DFT results

a single copper adatom on copper (100) with a quarter-monolayer chlorine coverage was studied in r2SCAN+rVV10 (remark: not checked against measurements; the added element's arrangement is assumed), where its minimum activation energy for surface diffusion by hopping equals 0.350 eV. pseudomorphic Pt on Al(111) was studied in r2SCAN+rVV10 (remark: this method missed its lab check on wetting), where its energy per atom to add ML 1, referenced to strain-free bulk metal (negative if wetting) equals -0.82 eV, its layer 2 addition energy per atom, relative to the equilibrium bulk metal equals 0.20 eV, its layer 3 addition energy per atom, relative to the equilibrium bulk metal equals 0.18 eV, its γ(1 ML/substrate) − γ(bare substrate), with μ_metal = E_bulk equals -1.90 J/m^2, its first-layer binding energy per atom with respect to isolated gas-phase atoms (positive if bound) equals 6.93 eV and its energy cost per atom of placing the first monolayer in the second layer, with the substrate's top layer above it equals -0.59 eV. the anatase polymorph of TiO₂ with 1 O-site vacancy and substitution of 2 Ti by Al per 8 formula units (lowest arrangement found, (101) film at -2% biaxial strain, space group P-1, the ideal anatase cell's axes, single domain at 0 K and fixed strain) was studied in r2SCAN+rVV10 with PBEsol's Born charges and ε∞ (remark: this method missed its lab check; the anatase cell is partly reconstructed; functionals give different space groups; for one orientation of the dopants), where its average static dielectric constant equals 18.7, its zero-frequency dielectric constant for E ⊥ film plane equals 16.7, its static dielectric tensor component εaa equals 15.9, its b-axis static dielectric constant equals 21.1 and its static k value in the c direction equals 19.0. Within HSE06 on r2SCAN+rVV10 geometries, polar orthorhombic Hf₀.₅Zr₀.₅O₂ (space group 29) with cation-site Mg at 3.12% and compensating O vacancies on 1.56% of the O sublattice ((001) film at -1% biaxial strain, one quasi-random Zr16Hf15MgO63 cell, uniform polarization reversal with oxygen crossing the cation planes, through Pbcm) (remark: not checked against measurements) is found to have an energy barrier for polarization reversal of 166.7 meV per formula unit. Within transition-state theory on optB88-vdW//r2SCAN+rVV10, HfCl4 adsorbed on a full inhibitor layer of acetic acid (bound by AcOH + OH* → C2H3O2* + H2O; 6.7 per nm²) on amorphous HfO₂ with 6.7 OH/nm² (1.19 nm² cell) (remark: not checked against measurements; one patch of a glass that a learned potential made; with estimated vibrations) is found to have a kB T² d ln k_des/dT for molecular desorption at 250 °C of 1.45 eV, a lg(k_des/s⁻¹), molecular desorption, T = 150 °C of 1.4, a lg(k_des/s⁻¹), molecular desorption, T = 250 °C of 4.7 and a lg(k_des/s⁻¹), molecular desorption, T = 350 °C of 6.9. Within DFT (r2SCAN), an O atom (bonded to 3 In and 1 Zn; 3.66 Å from the defect) at an O vacancy (charge 0; the missing O was bonded to 2 Ga and 3 Zn; nearest metals Zn at 1.7 Å, Ga at 1.7 Å, Ga at 2.3 Å, Zn at 2.4 Å and Zn at 2.5 Å) in reduced-density amorphous InGaZnO₄ (ρ = 5.53 g cm⁻³) (remark: such values missed their lab check; a learned potential made the glass; the sign means little, as η is near 1) is found to have a C_Q(¹⁷O) of -3.11 MHz and a quadrupole asymmetry parameter η of 0.99. InP [No. 216] (in shear on (111) along [1-10], other stresses relaxed) was studied in DFT (PBEsol) (remark: not checked against measurements), where its shear strain (engineering) at peak stress equals 28 %. Within transition-state theory on r2SCAN+rVV10, the reaction O-H* + Si(nPr)(OMe)3 → O-Si(nPr)(OMe)2* + MeOH (Si(nPr)(OMe)3 = trimethoxy(propyl)silane) on TiN(111) + 1 ML O (next-layer N sites) + 1/3 ML H (on O) (0.93 nm² cell, gas at 10 Pa) (remark: this method missed its lab check on sticking probabilities) is found to have a log10(k_rev/s⁻¹) at 250 °C of 0.1 and a decadic logarithm of the reaction probability per incident molecule at 250 °C of -6.9. The band of the rock of AsH2 bonded to Si (one mode per cell) at the reacting site after the step AsH3(g) → AsH2* + H* (at the two atoms of one dimer (bare Si and bare Ge)) on clean Si(001)-2×1 (2.4 nm² cell) was studied in r2SCAN+rVV10 (remark: the product may have lower forms), where its ν̃_harm equals 632 1/cm and its harmonic band position after H → D exchange equals 465 1/cm. Within PBE0-D3(BJ)/SMD//B3LYP-D4, F⁻-induced Si–O bond scission in the SiO₂ model cluster Si(OH)₃-OSiH₃ in water (1 further explicit water, etchant at 1 mol/L, associative path) (remark: this method missed its lab check; with so few waters the separated reactants lie too high, so the etchant seems too reactive) is found to have a ΔGRC relative to isolated reactants (T = 25 °C) of -21.6 kJ/mol, a ΔG‡(TS1) vs. separated reactants (Si–F formation, 25 °C) of 9.1 kJ/mol, a Gibbs energy of the addition intermediate at 25 °C measured from the isolated reactants of -11.2 kJ/mol, a Gibbs free energy of TS2 (Si–O bond cleavage) relative to the separated reactants at 25 °C of 21.8 kJ/mol and a G(product complex) − G(separated reactants) at 25 °C of -6.4 kJ/mol. A Ga atom (bonded to 4 O; 3.77 Å from the defect) at an O vacancy (charge +2; the missing O was bonded to 3 In; nearest metals In at 1.9 Å, In at 2.3 Å, In at 2.4 Å, In at 3.1 Å and Ga at 3.2 Å) in amorphous indium-gallium oxide (1:1 In:Ga) was studied in DFT (r2SCAN) (remark: not checked against measurements; a learned potential made the glass; without the cell's charged background, about 0.2 eV higher per unit of positive charge; with the core hole its sign may differ), where its Ga 1s binding energy shift in the initial-state approximation, relative to the Ga mean in the pristine film equals 0.25 eV and its initial-state Ga 1s core-level binding energy shift relative to the same atom in the defect-free structure equals 0.28 eV. The reaction Hf(NMe2)4 → C8H23HfN4* + H* (by C-H scission; Hf(NMe2)4 = tetrakis(dimethylamido)hafnium) at a full inhibitor layer of hexafluoroacetylacetone (enol) (bound by Hhfac → C5HO2F6* + ½ H2; 2.0 per nm²) on W (110), bare (1.48 nm² cell) was studied in r2SCAN+rVV10 (remark: not checked against measurements; a product has no bond to the surface, and might desorb; the inhibitors move aside, over an unknown barrier), where its E(adsorbed products) − E(separated reactants) equals -1.47 eV. Within HSE06 ΔSCF on r2SCAN+rVV10 geometries, a surface Al atom (bonded to 4 N, and to Al of the adsorbate; 1.1 Å below the adsorbate-free surface's top heavy atom) beside reacted AlCl3 (split into AlCl2 (on Al and N) and Cl (on Al)) on bare AlN(10-10) (coverage 1.08 per nm²) (remark: its lab check passed, but had no case like this; other products may be lower) is found to have an Al 2p3/2 BE shift from the substrate signal of 0.30 eV. Within hybrid DFT (HSE06), N on S's site in free-standing monolayer MoS2 (2H) under 2% biaxial compression (remark: such sites, shapes and spins missed their lab check) is found to have a total magnetic moment (spin only) in charge state -1 of 0.0 Bohr magnetons, a dNN(N–Mo), q = -1 of 1.99 Å and a Bader (QTAIM) charge of the N atom, q = -1 of -1.17 e. BaZrO₃ perovskite ((001) film at -1% biaxial strain, space group I4/mcm) was studied in r2SCAN+rVV10 (remark: not checked against measurements), where its oxygen character of the valence-band-edge states equals 0.98, its CBM Zr fraction equals 0.88, its CBM Ba fraction equals 0.07 and its CBM O fraction equals 0.05. wurtzite GaN with 25% Mg and 12.5% Ta on the cation sublattice (stress-free, one quasi-random Ga30Mg12Ta6N48 cell) was studied in r2SCAN+rVV10, where its mean Ga charge state from Bader partitioning, positive for electron loss equals 1.65 e, its mean Ta charge state from Bader partitioning, positive for electron loss equals 2.50 e, its mean Mg charge state from Bader partitioning, positive for electron loss equals 1.70 e and its mean N charge state from Bader partitioning, positive for electron loss equals -1.76 e. MoO(NH)(OH)* dissociation to MoO(OH)* + NH* on β-Mo₂N(001) (Mo/N termination) was studied in r2SCAN+rVV10//rev-vdW-DF2 (remark: this method puts whole depositions too far uphill), where its energy of reaction with all species adsorbed separately equals -0.42 eV. Within r2SCAN-D4//ωB97X-D3(BJ), gaseous CdI2 (name: cadmium diiodide) (remark: not checked against measurements) is found to have an IE_ad of 9.07 eV and an adiabatic electron affinity (AEA) of 1.74 eV. The band of the C-C stretch of CH bonded to two C and Hf (the higher in wavenumber of 2 such; 2 modes per cell) at the reacting site after the step O-H* + O-Hf(C5H5)(NMe2)2* → (O)2Hf(C5H5)(NMe2)* + HNMe2 (earlier: HfCp(NMe2)3 binds at O-H and loses NMe2 as HNMe2) on amorphous SiO₂ with 4.1 OH/nm² (1.5 nm² cell) was studied in DFT (PBEsol) (remark: not checked against measurements; one small patch, and a learned potential made the glass; the product may have lower forms), where its infrared intensity per cell for polarization perpendicular to the surface equals 0.0 km/mol. The O_N-Ge_Si complex in beta-Si₃N₄ [No. 176] (charge 0, spin 1/2, on the N site with 3 Si at a mean 1.73 Å, about Cs symmetry, nucleus: Si with 4 N at 1.71 to 1.74 Å, 2.9 Å from the atom with the most spin, mean of 2 alike) was studied in hybrid DFT (HSE06) (remark: this charge is never the stable one), where its net unpaired spin inside the atomic Voronoi polyhedron equals 0.001 electrons, its spin-up minus spin-down s occupation in the atom's PAW sphere equals -0.001 electrons and its Nd↑ − Nd↓ in the atom's PAW sphere equals 0.001 electrons. Within r2SCAN+rVV10//rev-vdW-DF2, TiCl₂ on Si-terminated C54 TiSi₂(111) with 13.2 preadsorbed Si atoms per nm² (1.36 nm² cell) (remark: the same calculation in rev-vdW-DF2 missed its lab check on clean surfaces; the search may have missed a lower arrangement of the layer) is found to have a formation energy with Ti(s), HCl(g) and H₂(g) as reference states of -4.15 eV. Within transition-state theory on optB88-vdW//r2SCAN+rVV10, SiHCl3 adsorbed on bare (100)-oriented Si₀.₅Ge₀.₅ surface reconstructed into a p(2×2) pattern of tilted dimers (1.22 nm² cell) (remark: not checked against measurements; one random arrangement of the alloy) is found to have a kB T² d ln k_des/dT for molecular desorption at 250 °C of 0.41 eV, a lg(k_des/s⁻¹), molecular desorption, T = 150 °C of 11.1, a lg(k_des/s⁻¹), molecular desorption, T = 250 °C of 12.1, a lg(k_des/s⁻¹), molecular desorption, T = 350 °C of 12.7 and a lg(k_des/s⁻¹), molecular desorption, T = 450 °C of 13.1. Within r2SCAN + harmonic transition-state theory, an O vacancy near the interface of HfO2/SiO2 on Si(001) (0.1 Å into the amorphous HfO2 from interface 2, the first interface of SiO2 with HfO2, total charge +1, reaction: H in the O vacancy → the vacancy + H on a nearby anion) (remark: one path at one site in one model; only H's modes are counted, with one too many at the saddle; no tunnelling; not checked against measurements) is found to have a deuterium kinetic isotope effect (kH/kD) on the forward rate constant at 125 °C of 1.1 and a deuterium kinetic isotope effect (kH/kD) on the forward rate constant at 400 °C of 1.1. Within r2SCAN+rVV10 with HSE06 band edges, P_W in 2H-WSe₂ (remark: a further charge may be stable; this method missed its lab check) is found to have an upper limit of the stable charge-state range of 0.00 e and a lowest stable charge state of -1 e.